the reaction O2* → 2 O* on Ru(0001) precovered with 5.9 CO per nm², 1.02 nm² cell by r²SCAN+rVV10//rev-vdW-DF2 (remark: the same calculation in rev-vdW-DF2 missed its lab check on clean surfaces' barriers; any barrier to entering the layer is left out; no saddle, as the path falls straight to the products) => energy of the highest point on the proposed path relative to the gas-phase reactant -2.16 eV
the reaction N2O* → NO* + N* on Mo(110) precovered with 4.5 N(CH3)2 per nm², 1.12 nm² cell by rev-vdW-DF2 (remark: this method missed its lab check on clean surfaces' barriers; the layer rearranges into a higher form than its reference, and a lower one may exist; any barrier to entering the layer is left out; no saddle, as the path falls straight to the products) => energy of the highest point on the proposed path relative to the gas-phase reactant -2.03 eV